an O vacancy holding two H in amorphous InGaZnO4 of low density (5.53 g/cm³)
functional: r²SCAN
remark: a learned potential made the glass; not checked against measurements
standard deviation over sites of the reaction energy per H for filling the vacancy from H2 gas, charge state 0 empty and 0 filled, Fermi level at the CBM: 0.32 eV
standard deviation over sites of the reaction energy per H for filling the vacancy from H2 gas, charge state +2 empty and 0 filled, Fermi level at the CBM: 0.36 eV

La,Gd-codoped polar orthorhombic (Pca2_1) HfO2 with La on 6.25% and Gd on 6.25% of the cation sites and compensating vacancies on 3.12% of the O sites, stress-free, one quasi-random Hf28La2Gd2O62 cell, single domain, axis 1 the long one and 3 along the polarization as counted from fluorite
functional: HSE
remark: not checked against measurements; the polar phase is strongly distorted
d33: -0.8 pm/V
d31: 0.1 pm/V
d32: -2.0 pm/V
d15: 0.5 pm/V
d24: 10.8 pm/V
d33,f piezo coefficient of a clamped thin film (c-axis direction): -1.48 pm/V

elementary step SiHN(C(CH3)(NCH3))(CH3)* → SiH* + Me-amd* on NiSi(111) with mixed Ni/Si termination, Me-amd: N,N'-dimethylacetamidinate
functional: harmonic transition-state theory on optB88-vdW//rev-vdW-DF2
remark: the same calculation in rev-vdW-DF2 missed its lab check on barriers; the surface itself rearranges; the saddle has no imaginary mode on a rigid slab
log10 of the forward rate constant in s⁻¹ at 200 °C: 10.8
log10 of the forward rate constant in s⁻¹ at 300 °C: 11.4
log10 of the forward rate constant in s⁻¹ at 400 °C: 11.8

V_N defect in the interface region of Si2N2O on Si(001), 0.7 Å into the amorphous Si2N2O from interface 2, at a site bonded to 3 Si
functional: HISS
remark: one site in one model; the defect moves or rebonds away from this site; the same calculation in HSE06 missed its lab check
effective Hubbard correlation energy U of the defect at charge 0: -0.14 eV